Simulation summary

Calculations on gaseous AlMe2(NMe2) (name: (dimethylamido)dimethylaluminium) with binary-encounter-Bethe (BEB) theory on Hartree-Fock orbitals with an ωB97M-V threshold (remark: not checked against measurements) yield a 70 eV total electron ionisation (EI) cross-section of 16.9 Å², a 100 eV total electron ionisation (EI) cross-section of 16.3 Å², a 200 eV total electron ionisation (EI) cross-section of 12.7 Å², a 500 eV total electron ionisation (EI) cross-section of 7.37 Å² and a 1000 eV total electron ionisation (EI) cross-section of 4.44 Å².
Calculations on gaseous GeH(SiH3) (name: hydrido(silyl)germanium) with binary-encounter-Bethe (BEB) theory on Hartree-Fock orbitals with an ωB97M-V threshold (remark: not checked against measurements) yield a 70 eV total electron ionisation (EI) cross-section of 8.98 Å², a 100 eV total electron ionisation (EI) cross-section of 8.14 Å², a 200 eV total electron ionisation (EI) cross-section of 5.83 Å², a 500 eV total electron ionisation (EI) cross-section of 3.16 Å² and a 1000 eV total electron ionisation (EI) cross-section of 1.85 Å².
With binary-encounter-Bethe (BEB) theory on Hartree-Fock orbitals with an ωB97M-V threshold, we obtain for gaseous AlClI (name: chloroiodoaluminium) (remark: not checked against measurements) a 70 eV total electron ionisation (EI) cross-section of 11.3 Å², a 100 eV total electron ionisation (EI) cross-section of 10.3 Å², a 200 eV total electron ionisation (EI) cross-section of 7.54 Å², a 500 eV total electron ionisation (EI) cross-section of 4.14 Å² and a 1000 eV total electron ionisation (EI) cross-section of 2.44 Å².
With binary-encounter-Bethe (BEB) theory on Hartree-Fock orbitals with an ωB97M-V threshold, we obtain for gaseous AlMe2I (name: iododimethylaluminium) (remark: not checked against measurements) a 70 eV total electron ionisation (EI) cross-section of 14.1 Å², a 100 eV total electron ionisation (EI) cross-section of 13.1 Å², a 200 eV total electron ionisation (EI) cross-section of 9.81 Å², a 500 eV total electron ionisation (EI) cross-section of 5.49 Å² and a 1000 eV total electron ionisation (EI) cross-section of 3.26 Å².
With binary-encounter-Bethe (BEB) theory on Hartree-Fock orbitals with an ωB97M-V threshold, we obtain for gaseous Ga(NH2)3 (name: triamidogallium) (remark: not checked against measurements) a 70 eV total electron ionisation (EI) cross-section of 10.3 Å², a 100 eV total electron ionisation (EI) cross-section of 10.3 Å², a 200 eV total electron ionisation (EI) cross-section of 8.52 Å², a 500 eV total electron ionisation (EI) cross-section of 5.31 Å² and a 1000 eV total electron ionisation (EI) cross-section of 3.34 Å².
Calculations on gaseous PH2(OtBu) (name: (tert-butoxy)phosphine) with binary-encounter-Bethe (BEB) theory on Hartree-Fock orbitals with an ωB97M-V threshold (remark: not checked against measurements) yield a 70 eV total electron ionisation (EI) cross-section of 15.5 Å², a 100 eV total electron ionisation (EI) cross-section of 15.2 Å², a 200 eV total electron ionisation (EI) cross-section of 12.1 Å², a 500 eV total electron ionisation (EI) cross-section of 7.10 Å² and a 1000 eV total electron ionisation (EI) cross-section of 4.31 Å².
Calculations on gaseous CFBr2 (name: dibromofluoromethyl radical) with binary-encounter-Bethe (BEB) theory on Hartree-Fock orbitals with an ωB97M-V threshold (remark: not checked against measurements) yield a 70 eV total electron ionisation (EI) cross-section of 9.84 Å², a 100 eV total electron ionisation (EI) cross-section of 9.56 Å², a 200 eV total electron ionisation (EI) cross-section of 7.57 Å², a 500 eV total electron ionisation (EI) cross-section of 4.45 Å² and a 1000 eV total electron ionisation (EI) cross-section of 2.70 Å².
Calculations on gaseous MoMeCl2 (name: dichloro(methyl)molybdenum) with binary-encounter-Bethe (BEB) theory on Hartree-Fock orbitals with an ωB97M-V threshold (remark: not checked against measurements; Hartree-Fock's electronic state may differ from DFT's) yield a 70 eV total electron ionisation (EI) cross-section of 13.5 Å², a 100 eV total electron ionisation (EI) cross-section of 13.1 Å², a 200 eV total electron ionisation (EI) cross-section of 10.3 Å², a 500 eV total electron ionisation (EI) cross-section of 6.04 Å² and a 1000 eV total electron ionisation (EI) cross-section of 3.65 Å².